First-principles data

We ran r2SCAN on CaPt$_{2}$In$_{7}$ (space group I4/mmm) and found that its electric field gradient V$_{zz}$ at Pt is -1.45 ×10²¹ V/m² and its asymmetry parameter η of the Pt EFG tensor is 0.00.
When Fm-3m YH2(111) on Pnma Cd2GeAs4(100) is calculated with r2SCAN+rVV10 with HSE06 band edges (remark: this method failed a lab check: a barrier's change between two metals on one substrate), the Φ$_{Bn}$ is 0.14 eV and the Φ$_{Bp}$ is 0.59 eV.
We ran r2SCAN on the 197Au Mössbauer spectrum of Ba$_{8}$Pd$_{2}$PtAu (space group P2/m) and found that its Au quadrupole splitting is 1.11 mm/s, its electric field gradient V$_{zz}$ at Au is 10.3 ×10²¹ V/m² and its asymmetry parameter η of the Au EFG tensor is 0.31.
We ran r2SCAN on the neutral germanium vacancy in SrTiGeO$_{5}$ (space group P2$_{1}$/c) (Ge-rich conditions) and found that its formation energy before geometry optimization is 11.58 eV and its net moment change is 2 μ_B.
When Mg$_{8}$AuSn$_{2}$ (space group Immm) is calculated with r2SCAN, the electric field gradient V$_{zz}$ at Au is -9.02 ×10²¹ V/m², the asymmetry parameter η of the Au EFG tensor is 0.52, the Au quadrupolar coupling constant C$_{Q}$ (absolute value) is 119 MHz and the highest ν$_{NQR}$(Au) is 62.3 MHz.
When VFeIrPt (space group Pmmm) is calculated with r2SCAN+SOC, the orbital moment μ$_{L}$ of V for b-axis magnetisation is -0.005 μ_B, the orbital moment μ$_{L}$ of Fe for b-axis magnetisation is 0.079 μ_B, the orbital moment μ$_{L}$ of Ir for b-axis magnetisation is 0.068 μ_B, the orbital moment μ$_{L}$ of Pt for b-axis magnetisation is 0.037 μ_B, the μ$_{orb}$ of V (spins ∥ a) is 0.006 μ_B and the μ$_{orb}$ of Fe (spins ∥ a) is 0.065 μ_B.
We ran r2SCAN with HSE06 band edges on a lead-on-zirconium antisite defect in ordered PbZr$_{0.2}$Ti$_{0.8}$O$_{3}$ (space group Cmm2) (in the growth regime where the defect forms most readily) and found that its E$_{f}$(q = 0, E$_{F}$ = E$_{VBM}$) is 0.81 eV.
When CaTi$_{2}$O$_{5}$ (space group Pbam) is calculated with GW (G0W0@r2SCAN), the calculated min. direct gap is 4.52 eV.
When ordered GeSe$_{0.25}$S$_{0.75}$ (space group Pm) is calculated with HSE06+SOC, the Seebeck coefficient S of the undoped material at 600 K along the principal axis of lowest conductivity is 85 μV K⁻¹.
When Ag$_{14}$AuAl (space group Amm2) is calculated with r2SCAN, the electric field gradient V$_{zz}$ at Au is -3.65 ×10²¹ V/m², the asymmetry parameter η of the Au EFG tensor is 0.03, the Au quadrupolar coupling constant C$_{Q}$ (absolute value) is 48.3 MHz, the highest ν$_{NQR}$(Au) is 24.1 MHz and the asymmetry parameter η of the Al EFG tensor is 0.08.
When the 193Ir Mössbauer spectrum of Ir$_{2}$TaAl (space group P4/mmm) is calculated with r2SCAN, the Ir quadrupole splitting is 0.57 mm/s, the electric field gradient V$_{zz}$ at Ir is 3.67 ×10²¹ V/m² and the asymmetry parameter η of the Ir EFG tensor is 0.00.
When V$_{2}$Fe$_{3}$Rh$_{3}$ (space group Pmmm) is calculated with r2SCAN+SOC, the magnetocrystalline anisotropy constant is 0.027 MJ/m³ and the magnetic anisotropy energy (MAE) is 0.0035 meV per magnetic atom.
When NiPt12In3 (space group P4/mmm) is calculated with r2SCAN, the asymmetry parameter η of the Ni EFG tensor is 0.53.
When electrons in 8H-SiC is calculated with r2SCAN+SOC, the maximum PF/τ at 300 K is 9.2 ×10¹⁰ W/(m K² s), the maximum PF/τ at 600 K is 29 ×10¹⁰ W/(m K² s) and the maximum PF/τ at 900 K is 48 ×10¹⁰ W/(m K² s).
We ran r2SCAN+SOC on Ba$_{4}$MnP$_{4}$ (space group P4$_{2}$/nmc) and found that its orbital moment μ$_{L}$ of Mn for spins parallel to the c axis is -0.005 μ_B, its orbital moment μ$_{L}$ of P for spins parallel to the c axis is -0.002 μ_B, its μ$_{orb}$ of Mn (spins ∥ a) is -0.007 μ_B and its μ$_{orb}$ of P (spins ∥ a) is -0.003 μ_B.
When holes in Cd$_{2}$B$_{2}$O$_{5}$ (space group P-1) is calculated with r2SCAN+SOC, the maximum PF/τ at 600 K is 19 ×10¹⁰ W/(m K² s) and the maximum PF/τ at 900 K is 22 ×10¹⁰ W/(m K² s).